Computed values

| Crystal | Space group | Case | Method | Result |
|---|---|---|---|---|
| C₄N₆ | Cmce, #64 | at 2 GPa | rVV10 | min. optical phonon freq. at Γ (imag. as negative) 75.13 cm-1 |
| VTiSiC3 | P3m1 | +3.6% shear strain between [11-20] and [1-100] | r2SCAN | min. optical phonon freq. at Γ (imag. as negative) 106.2 cm-1 |
| BaAu₂O₄ | I4₁/a, #88 | +2.4% uniaxial strain along [001] | r2SCAN | min. optical phonon freq. at Γ (imag. as negative) 86.44 cm-1; mean high-frequency relative permittivity 5.976; isotropically averaged refractive index n(λ → ∞) 2.445 |
| ordered Na₁.₅Li₀.₅SrO₂ | Cm, #8 | -2% biaxial strain in the (100) plane | r2SCAN | min. optical phonon freq. at Γ (imag. as negative) 101.5 cm-1; mean high-frequency relative permittivity 3.113; isotropically averaged refractive index n(λ → ∞) 1.764 |